tetragonal ordered PbS$_{0.5}$Se$_{0.25}$Te$_{0.25}$ (P4mm), uniaxial strain ∥ [100]: +1.5% by WC => calculated smallest direct gap 0.547 eV
trigonal Hf1 S1 Se3 Sn1 (P3m1), 4 GPa by HSE06+D3 => calculated smallest direct gap 1.956 eV
orthorhombic La2 O4 Se1 Te1 Y2 (Amm2), +2% (001) biaxial strain by LDA => calculated smallest direct gap 2.014 eV
trigonal C3 Si2 Zr1 (P3m1) by HSE06 => calculated smallest direct gap 1.421 eV